First-principles data

We ran PBEsol on cubic V3P [Pm-3n] and found that its electrical resistivity at 300 K is 48.3 μΩ-cm.
When tetragonal ScAl5N6 [P-4m2] (-0.8% biaxial strain parallel to (110)) is calculated with PBEsol, the calculated band gap Eg is 2.55 eV.
When tetragonal Ba3In2O6 [I4/mmm] (+2% biaxial strain parallel to (110)) is calculated with PBEsol (remark: without LO-TO splitting), the maximum zone-center phonon frequency (no LO-TO splitting) is 534 cm-1.
When rhombohedral ZnAlAsSe [R3m] is calculated with PBEsol+D3, the frequency of the lowest Γ-point optical mode (negative values denote imaginary frequencies) is 58.64 cm-1.
When tetragonal YVO4 [I41/amd] is calculated with r2SCAN, the length of lattice vector a is 7.130 Å, the c lattice constant is 6.296 Å, the calculated density is 4.229 g/cm^3 and the mean NN distance is 1.810 Å. In the lab, YVO4 (I41/amd) shows a = 7.144 Å (tetragonal) and a density of 4.22 g/cm³ (298 K).
When monoclinic Pd4CuAuSn4 [C2/m] is calculated with r2SCAN, the average distance from Au to its 6 nearest neighbors is 2.810 Å and the average distance from Cu to its 6 nearest neighbors is 2.707 Å.
We ran MS-PBEl on tetragonal HfTiHg [P4/nmm] and found that its average volume per atom is 19.8 Å³ per atom.
When orthorhombic IrCuGaAl [Cmme] is calculated with HSE12s+SOC, the density of states within about 0.2 eV of the Fermi energy is 0.063 states/eV per atom.
We ran TPSS on rhombohedral Na2SnTeO6 [R-3] and found that its calculated Eg^dir is 1.564 eV.
We ran HSE06 on tetragonal LaScMo10 [I4/mmm] and found that its enthalpy of formation is 0.23 eV per atom.
We ran r2SCAN on tetragonal ordered Mg0.2Cd0.8O [I4/m] (-1% biaxial strain parallel to (100)) and found that its frequency of the lowest Γ-point optical mode (negative values denote imaginary frequencies) is 111.1 cm-1.
We ran HSE06 on cubic NbCo2Zn [Fm-3m] (+2.4% equibiaxial strain in (001), other strain components zero) (remark: doubtful) and found that its strain energy per atom is 15.61 meV atom⁻¹ and its half-trace of the in-plane stress tensor (compression negative) is 7.134 GPa.